Simulation summary

Q: What does DFT (r2SCAN) give for tetragonal PdNi2Ti2 (P4/mbm, tetragonal)?
A: The mean Bader charge on titanium atoms is 1.44 e, the mean Bader charge on nickel atoms is -1.02 e and the mean Bader charge on palladium atoms is -0.83 e.

Task: estimate the DFT (r2SCAN) result for marcasite-type CoSe2.
Answer: mean Bader charge on cobalt atoms 0.56 e and mean Bader charge on selenium atoms -0.28 e

Task: estimate the DFT (r2SCAN) result for LaPt3Si (I4mm).
Answer: mean Bader charge on lanthanum atoms 1.70 e, mean Bader charge on platinum atoms -1.05 e and mean Bader charge on silicon atoms 1.46 e

Task: estimate the DFT (r2SCAN) result for rhombohedral Ga2AuBa (R-3m, rhombohedral).
Answer: mean Bader charge on barium atoms 1.22 e, mean Bader charge on gold atoms -1.11 e and mean Bader charge on gallium atoms -0.05 e

Task: estimate the r2SCAN+U result for tetragonal WCe4O10 (I4/m, tetragonal).
Answer: mean Bader charge on cerium atoms 2.42 e, mean Bader charge on tungsten atoms 2.53 e and mean Bader charge on oxygen atoms -1.22 e

Q: What does r2SCAN+rVV10 give for monoclinic SnPdS4 (P2/m, monoclinic)?
A: The mean Bader charge on palladium atoms is 0.61 e, the mean Bader charge on tin atoms is 1.68 e and the mean Bader charge on sulfur atoms is -0.57 e.

Task: estimate the r2SCAN+rVV10 result for monoclinic CrMn2Se6 (C2/m, monoclinic).
Answer: mean Bader charge on manganese atoms 1.13 e, mean Bader charge on chromium atoms 1.22 e and mean Bader charge on selenium atoms -0.58 e

Q: What does DFT (r2SCAN) give for hexagonal Mn3ScGe2 (P63/mmc, hexagonal)?
A: The mean Bader charge on scandium atoms is 1.57 e, the mean Bader charge on manganese atoms is 0.32 e and the mean Bader charge on germanium atoms is -1.27 e.

Task: estimate the DFT (r2SCAN) result for monoclinic BaC2O4·H2O (C2/m, monoclinic).
Answer: mean Bader charge on barium atoms 1.70 e, mean Bader charge on hydrogen atoms 0.63 e, mean Bader charge on carbon atoms 1.73 e and mean Bader charge on oxygen atoms -1.28 e

Task: estimate the DFT (r2SCAN) result for tetragonal Pt2PdMg (P4/mmm, tetragonal).
Answer: mean Bader charge on magnesium atoms 1.65 e, mean Bader charge on palladium atoms -0.28 e and mean Bader charge on platinum atoms -0.69 e

Task: estimate the DFT (r2SCAN) result for Mg2NiRh (P4/mmm).
Answer: mean Bader charge on magnesium atoms 1.57 e, mean Bader charge on nickel atoms -1.37 e and mean Bader charge on rhodium atoms -1.77 e

Task: estimate the DFT (r2SCAN) result for cubic RhCoMgGe (F-43m, cubic).
Answer: mean Bader charge on magnesium atoms 1.61 e, mean Bader charge on cobalt atoms -0.28 e, mean Bader charge on rhodium atoms -1.22 e and mean Bader charge on germanium atoms -0.11 e

Q: What does r2SCAN+rVV10 give for orthorhombic AlLa3Se2 (Immm, orthorhombic)?
A: The mean Bader charge on lanthanum atoms is 1.44 e, the mean Bader charge on aluminum atoms is -1.46 e and the mean Bader charge on selenium atoms is -1.44 e.

Task: estimate the r2SCAN+rVV10 result for orthorhombic C3H8N2O6Zn (P212121, orthorhombic).
Answer: mean Bader charge on nitrogen atoms -0.78 e, mean Bader charge on hydrogen atoms 0.33 e, mean Bader charge on zinc atoms 1.44 e, mean Bader charge on carbon atoms 1.70 e and mean Bader charge on oxygen atoms -1.27 e

Q: What does DFT (r2SCAN) give for Gd2MgTiO6 (P21/c)?
A: The mean Bader charge on gadolinium atoms is 2.16 e, the mean Bader charge on magnesium atoms is 1.75 e, the mean Bader charge on titanium atoms is 2.32 e and the mean Bader charge on oxygen atoms is -1.40 e.

Task: estimate the DFT (r2SCAN) result for tetragonal Pt2MoMg (P4/mmm, tetragonal).
Answer: mean Bader charge on magnesium atoms 1.59 e, mean Bader charge on molybdenum atoms 0.91 e and mean Bader charge on platinum atoms -1.25 e

Task: estimate the r2SCAN+U result for monoclinic CrInBi2O6 (P21/c, monoclinic).
Answer: mean Bader charge on bismuth atoms 1.94 e, mean Bader charge on indium atoms 1.95 e, mean Bader charge on chromium atoms 1.88 e and mean Bader charge on oxygen atoms -1.28 e

Q: What does DFT (r2SCAN) give for orthorhombic Al11V9Ti4 (Cmmm, orthorhombic)?
A: The mean Bader charge on titanium atoms is 0.69 e, the mean Bader charge on vanadium atoms is 0.19 e and the mean Bader charge on aluminum atoms is -0.41 e.

Q: What does DFT (r2SCAN) give for hexagonal MnHfGe (P-62m, hexagonal)?
A: The mean Bader charge on hafnium atoms is 1.43 e, the mean Bader charge on manganese atoms is 0.15 e and the mean Bader charge on germanium atoms is -1.58 e.

Task: estimate the r2SCAN+U result for rhombohedral Co3Sb4O6F6 (R3, rhombohedral).
Answer: mean Bader charge on cobalt atoms 1.51 e, mean Bader charge on antimony atoms 2.06 e, mean Bader charge on oxygen atoms -1.31 e and mean Bader charge on fluorine atoms -0.82 e

Task: estimate the DFT (r2SCAN) result for triclinic Zr7S12 (P-1, triclinic).
Answer: mean Bader charge on zirconium atoms 2.04 e and mean Bader charge on sulfur atoms -1.19 e

Q: What does DFT (r2SCAN) give for rhombohedral Zn17ZrCa (R3m, rhombohedral)?
A: The mean Bader charge on calcium atoms is 1.34 e, the mean Bader charge on zirconium atoms is 1.44 e and the mean Bader charge on zinc atoms is -0.16 e.

Q: What does DFT (r2SCAN) give for trigonal ZrScN (P3m1, trigonal)?
A: The mean Bader charge on scandium atoms is 1.43 e, the mean Bader charge on zirconium atoms is 0.58 e and the mean Bader charge on nitrogen atoms is -2.01 e.

Task: estimate the r2SCAN+rVV10 result for elpasolite Cs2NaLaCl6 (Fm-3m).
Answer: mean Bader charge on cesium atoms 0.89 e, mean Bader charge on sodium atoms 0.88 e, mean Bader charge on lanthanum atoms 2.09 e and mean Bader charge on chlorine atoms -0.79 e